Simulation summary

[r2SCAN] diamond cubic Si (Fd-3m), Al on Si's site next to Pt on Si's site, in its lowest form at each charge (remark: the spin is unsure): acceptor ionization energy (0/-) = 0.52 eV, d(E_T − E_V)/dp, 0/-1 level = -7 meV/GPa, linear pressure coefficient of E_CBM − ε(0/-1) = -11 meV/GPa
[DD-RSH-CAM] WO3 (P21/c, No. 14), Pt-for-W substitution (remark: spin-orbit coupling matters here, and is left out; less sure for a partly filled d or f shell): transition level ε(-/2-) measured from the VBM = 2.37 eV, transition level ε(-/2-) measured down from the CBM = 1.49 eV, transition level ε(2-/3-) measured from the VBM = 3.12 eV, transition level ε(2-/3-) measured down from the CBM = 0.74 eV
[HSE06] ordered Ga0.5Al0.5Sb (P-4m2, No. 115), K-for-Ga substitution, atomically ordered alloy (remark: spin-orbit coupling matters here, and is left out; a charge may not be stable): acceptor ionization energy (0/-) = 0.53 eV, transition level ε(0/-) measured down from the CBM = 0.56 eV, transition level ε(-/2-) measured from the VBM = 0.54 eV, transition level ε(-/2-) measured down from the CBM = 0.55 eV
[HSE06 + a hydrogenic model with r²SCAN's band mass] alpha-Bi2Se3, Mg interstitial (remark: a lower state may be missing; spin-orbit coupling matters here, and is left out; this method missed its lab check): transition level ε(2+/+) measured from the VBM = 0.84 eV, transition level ε(2+/+) measured down from the CBM = 0.00 eV, transition level ε(+/0) measured from the VBM = 0.84 eV, donor ionization energy (+/0) = 0.00 eV
[DD-r²SCAN] BN (F-43m, No. 216), C–Mg defect pair (C_N–Mg_B), energetically preferred configuration in each charge state (remark: not checked against measurements): transition level ε(+/0) measured from the VBM = 0.37 eV, d(E_T − E_V)/dp, +1/0 level = -6 meV/GPa, linear pressure coefficient of E_CBM − ε(+1/0) = 10 meV/GPa
[DD-RSH-CAM] cubic ZnS, Ru interstitial (remark: a lower state may be missing; less sure for a partly filled d or f shell; this method missed its lab check): transition level ε(2+/+) measured from the VBM = 1.68 eV, transition level ε(2+/+) measured down from the CBM = 2.41 eV, transition level ε(+/0) measured from the VBM = 2.60 eV, donor ionization energy (+/0) = 1.49 eV
[DD-r²SCAN] zinc-blende Si0.5Ge0.5, P–vacancy defect pair (P_Si–V_Si), ordered alloy, total magnetic moment 1 μB for q = -2 and 0 μB for q = -3 (remark: the same atoms are lower as another defect): transition level ε(2-/3-) measured from the VBM = 1.06 eV, transition level ε(2-/3-) measured down from the CBM = 0.04 eV
[DD-RSH-CAM] CuAu-ordered GaAlAs2 (P-4m2), Fe on Al's site, an ordered alloy (remark: less sure for a partly filled d or f shell; this method missed its lab check): acceptor ionization energy (0/-) = 0.60 eV, transition level ε(0/-) measured down from the CBM = 1.41 eV